Calculated properties

Task: estimate the GGA-PBE result for monoclinic ScGa2AlO6 (#8) ((100) in-plane biaxial strain of -0.75%).
Answer: elastic strain energy 0.906 meV per atom and mean in-plane normal stress in the tension-positive convention -1.618 GPa

Q: What does GGA-PBEsol give for orthorhombic In2Ga2P3Sb (#38) ((010) in-plane biaxial strain of +3%)?
A: The elastic strain energy is 16.83 meV per atom and the mean in-plane normal stress in the tension-positive convention is 3.585 GPa.

Task: estimate the vdW-DF result for a two-dimensional structure of IrO2 (isotropic in-plane strain of +2%) (remark: doubtful).
Answer: elastic strain energy 14.10 meV per atom

Task: estimate the MACE-MPA-0 (machine-learned potential) result for a two-dimensional structure of GeSSe (isotropic in-plane strain of +3%).
Answer: elastic strain energy 17.13 meV per atom and avg. in-plane σ_2D (tension > 0) 2.353 N/m

Q: What does PET-OMat-S (machine-learned potential) give for L12 Pt3Ga (-0.75% strain applied along the [111] axis)?
A: The elastic strain energy is 0.618 meV per atom and the axial stress under uniaxial loading (tensile positive) is -1.755 GPa.

Task: estimate the GGA-PBEsol result for orthorhombic BaPbTi2O6 (#38) ((001) in-plane biaxial strain of +1.5%, no out-of-plane cell relaxation).
Answer: elastic strain energy 5.825 meV per atom and mean in-plane normal stress in the tension-positive convention 5.140 GPa

Q: What does revPBE+D3(BJ) give for a two-dimensional structure of GaS (uniaxially strained in-plane by +0.8%, normal to a shortest lattice vector)?
A: The elastic strain energy is 0.411 meV per atom and the uniaxial stress as force per unit width (positive for tension) is 0.644 N/m.

Q: What does rVV10 give for orthorhombic C (#69) (sheared by +3% between the [010] and [001] axes)?
A: The elastic strain energy is -0.054 meV per atom and the shearing stress (τ) is -0.069 GPa.

Task: estimate the GGA-PBEsol result for tetragonal Sc3AlN4 (#139) ((001) in-plane biaxial strain of +0.5%).
Answer: elastic strain energy 0.655 meV per atom and mean in-plane normal stress in the tension-positive convention 2.152 GPa

Q: What does PET-OMat-S (machine-learned potential) give for tetragonal Pb2MoWO8 (#82) (-2% strain applied along the [110] axis)?
A: The elastic strain energy is 1.694 meV per atom and the axial stress under uniaxial loading (tensile positive) is -1.762 GPa.

Task: estimate the SevenNet-0+D3(BJ) (machine-learned potential) result for tetragonal Ba2ZrTiO6 (#123) ((110) in-plane biaxial strain of -2.4%, no out-of-plane cell relaxation).
Answer: elastic strain energy 21.57 meV per atom and mean in-plane normal stress in the tension-positive convention -10.98 GPa

Task: estimate the non-SCC DFTB (tight binding) result for α-cristobalite SiO2 (-1% strain applied along the [001] axis).
Answer: elastic strain energy 0.157 meV per atom and axial stress under uniaxial loading (tensile positive) -0.369 GPa

Q: What does MACE-MPA-0 (machine-learned potential) give for orthorhombic ZrNiSi2 (#31) ((001) in-plane biaxial strain of +1.6%)?
A: The elastic strain energy is 5.752 meV per atom and the mean in-plane normal stress in the tension-positive convention is 3.984 GPa.

Q: What does GGA-PBEsol give for cubic Cs3Sb (Fm-3m) (-2.4% uniaxial strain along [110])?
A: The elastic strain energy is 1.017 meV per atom and the axial stress under uniaxial loading (tensile positive) is -0.284 GPa.

Task: estimate the DFT-LDA result for a two-dimensional structure of CdCl2 (uniaxially strained in-plane by +1%, normal to a shortest lattice vector).
Answer: elastic strain energy 0.360 meV per atom and uniaxial stress as force per unit width (positive for tension) 0.280 N/m

Task: estimate the EAM (force field) result for trigonal Ti2TaW3 (#156) ((0001) in-plane biaxial strain of +1.6%, no out-of-plane cell relaxation).
Answer: elastic strain energy 11.56 meV per atom and mean in-plane normal stress in the tension-positive convention 6.679 GPa

Task: estimate the MACE-MPA-0 (machine-learned potential) result for trigonal InScO3 (#156) ((11-20) in-plane biaxial strain of +2.4%, no out-of-plane cell relaxation).
Answer: elastic strain energy 11.05 meV per atom and mean in-plane normal stress in the tension-positive convention 5.515 GPa

Q: What does PET-OMat-S (machine-learned potential) give for tetragonal Fe4PtNi3 (#123) (sheared by +4.5% between the [001] and [110] axes)?
A: The elastic strain energy is 9.055 meV per atom and the shearing stress (τ) is 5.388 GPa.

Task: estimate the PET-OMat-S (machine-learned potential) result for orthorhombic VNbO4 (#65) ((001) in-plane biaxial strain of -0.5%).
Answer: elastic strain energy 0.509 meV per atom and mean in-plane normal stress in the tension-positive convention -1.412 GPa

Q: What does GGA-PBE give for GeSiO4 (C2221) (+2% uniaxial strain along [001], other dimensions held)?
A: The elastic strain energy is 0.449 meV per atom and the axial stress under uniaxial loading (tensile positive) is 0.835 GPa.

Task: estimate the r²SCAN result for monoclinic NaOH ((001) in-plane biaxial strain of -2%).
Answer: elastic strain energy 3.088 meV per atom and mean in-plane normal stress in the tension-positive convention -2.486 GPa

Task: estimate the PET-OMAD-S (machine-learned potential) result for Ru5Pt (P-6m2) (+0.75% biaxial strain in the (0001) plane).
Answer: elastic strain energy 2.707 meV per atom and mean in-plane normal stress in the tension-positive convention 4.146 GPa

Task: estimate the PBE+D3(BJ) result for rhombohedral Li2TiWF12 (#166) ((0001) in-plane biaxial strain of -1.5%).
Answer: elastic strain energy 1.991 meV per atom and mean in-plane normal stress in the tension-positive convention -0.855 GPa

Q: What does PET-OMat-S (machine-learned potential) give for a two-dimensional structure of Nb2SnMoS8 (+1.6% uniaxial strain along the shortest lattice vector)?
A: The elastic strain energy is 1.385 meV per atom and the uniaxial stress as force per unit width (positive for tension) is 0.845 N/m.